When PtPd$_{2}$Y (P4/mmm, tetragonal) is calculated with r2SCAN, the reflectance at 450 nm is 60 %, the reflectance at 550 nm is 54 %, the reflectance at 633 nm is 48 % and the reflectance at 650 nm is 47 %.

We ran r2SCAN on ZrSiSb2 (Pm) and found that its shortest Si–Sb bond length is 2.60 Å and its shortest Zr–Si bond length is 2.80 Å.

We ran HSE06 on Ba2GdFeO6 (Fm-3m) and found that its calculated minimum direct energy gap is 1.87 eV.

When W4B3 (C2/m) is calculated with r2SCAN, the closest B–B contact distance is 1.83 Å and the shortest W–B bond length is 2.14 Å.

We ran r2SCAN on ordered RuSb$_{1.5}$P$_{0.5}$ (Pm, monoclinic) and found that its bulk modulus B is 134 GPa.

When RhNi$_{5}$Mg$_{6}$ (Cmmm, orthorhombic) is calculated with r2SCAN, the electric field gradient V$_{zz}$ at Rh is 0.60 ×10²¹ V/m² and the asymmetry parameter of the electric field gradient at Rh is 0.07.

When PdRhScSb (F$\bar{4}$3m, cubic) is calculated with r2SCAN (remark: metallic, and in good metals electrons carry most of the heat), the K/μ is 7.12, the P-wave velocity V$_{P}$ is 4.37 km s⁻¹, the transverse wave speed c$_{T}$ is 1.50 km s⁻¹, the mean acoustic wave velocity is 1.71 km s⁻¹, the Debye temperature is 198 K and the κ$_{min}$ is 0.62 W m⁻¹ K⁻¹.

When ClO2RuF6 (P2/c) is calculated with r²SCAN+rVV10, the elastic constant C$_{46}$ is 2.2 GPa.

We ran r²SCAN+U shifted to the HSE06 gap on SrFeF5 (Cm) and found that its n (λ = 589 nm, E at 23° to a) is 1.50, its real part of the refractive index for E ∥ b at 589 nm is 1.51 and its n (λ = 589 nm, E at 24° to c) is 1.52.

We ran r2SCAN on PtZrLi (Cmcm, orthorhombic) and found that its imaginary part of the dielectric constant due to interband transitions at 3 eV is 8.0 and its imaginary part of the dielectric constant due to interband transitions at 5 eV is 11.

Experimentally, Ti3Bi4O12 (phase not stated) has a band gap of 3.1 eV. When monoclinic Ti$_{3}$Bi$_{4}$O$_{12}$ is calculated with HSE06, the calculated band gap E$_{g}$ is 3.83 eV.

We ran r2SCAN on In$_{5}$Pd$_{2}$Mg$_{4}$ (P2/m, monoclinic) and found that its shortest Mg–Pd bond length is 2.70 Å, its shortest Pd–In bond length is 2.77 Å and its closest In–In contact distance is 3.04 Å.